1. Cd5S3SeTe (R3m, No. 160): r2SCAN (remark: without LO-TO splitting) maximum zone-center phonon frequency (no LO-TO splitting) 289 1/cm
2. Y2Ga2Al3As7 (R3m, No. 160): PET-MAD-S 1.6 (machine-learned potential) (remark: without LO-TO splitting) maximum zone-center phonon frequency (no LO-TO splitting) 370 1/cm
3. BaAu2SiSe2Te2 (C2): HSE12s (remark: without LO-TO splitting) maximum zone-center phonon frequency (no LO-TO splitting) 413 1/cm
4. NbRuN2 (Pmc21, No. 26): PBEsol (remark: without LO-TO splitting) maximum zone-center phonon frequency (no LO-TO splitting) 819 1/cm